compound & space group & system & method & remark & result \\
\hline
GdPt₂Si₂ & P4/nmm & - & DFT (r2SCAN) & - & √⟨u²⟩ per Cartesian component for Gd at 0 K 0.034 Å; √⟨u²⟩ per Cartesian component for Pt at 0 K 0.032 Å; √⟨u²⟩ per Cartesian component for Si at 0 K 0.048 Å \\
ordered Ga₀.₅Al₀.₅Te & P-6m2 & electron carriers & r2SCAN with spin–orbit coupling & The undoped crystal's own electrons and holes change the coefficient by 10 μV/K or more up to 10¹⁸ per cm³ at 900 K, and the second set's often at heavier doping and lower temperature too. Those values hang on the gap, and on giving electrons and holes the same relaxation time. r2SCAN usually makes a gap too narrow. HSE06 gives these bands a gap of 1.10 eV & Seebeck coefficient at 300 K and a carrier concentration of 1e+18 cm⁻³ -506 uV/K; Seebeck coefficient at 300 K and a carrier concentration of 1e+19 cm⁻³ -308 uV/K; Seebeck coefficient at 300 K and a carrier concentration of 1e+20 cm⁻³ -126 uV/K; Seebeck coefficient at 300 K and a carrier concentration of 1e+21 cm⁻³ -30 uV/K \\
B₂BiHO₅ & P3₁ & - & DFT (r2SCAN) & signs depend on the cell's orientation & NLO coefficient d22 -2.83 pm/V; NLO coefficient d33 2.01 pm/V; NLO coefficient d11 1.28 pm/V; NLO coefficient d31 1.19 pm/V \\
In2AlSb3 & I-4m2 & holes & r2SCAN with spin–orbit coupling & The undoped crystal's own electrons and holes change the coefficient by 10 μV/K or more up to 10¹⁹ per cm³ at 900 K, and the second set's often at heavier doping and lower temperature too. Those values hang on the gap, and on giving electrons and holes the same relaxation time. r2SCAN usually makes a gap too narrow. HSE06 gives these bands a gap of 0.70 eV & Seebeck coefficient at 300 K and a carrier concentration of 1e+18 cm⁻³ 354 uV/K; Seebeck coefficient at 300 K and a carrier concentration of 1e+19 cm⁻³ 198 uV/K; Seebeck coefficient at 300 K and a carrier concentration of 1e+20 cm⁻³ 80 uV/K \\